Task: estimate the HSE06 (partly with r²SCAN force constants) + T-matrix and Boltzmann transport result for Ti on the Ga site (TiGa) in gallium monophosphide (q = +1, n_def = 1 × 10²⁰ cm⁻³, no scattering by free carriers) (remark: the same calculation in r2SCAN missed its lab check on dopants that give free carriers; the defect's scattering is probably a little low; from a small supercell, whose images affect the defect strongly).
Answer: mean defect-induced phonon scattering rate at 0.5 THz 0.021 ns⁻¹, mean defect-induced phonon scattering rate at 1 THz 0.38 ns⁻¹, mean defect-induced phonon scattering rate at 1.5 THz 2.4 ns⁻¹, mean defect-induced phonon scattering rate at 2 THz 9.9 ns⁻¹ and mean defect-induced phonon scattering rate at 3 THz 42 ns⁻¹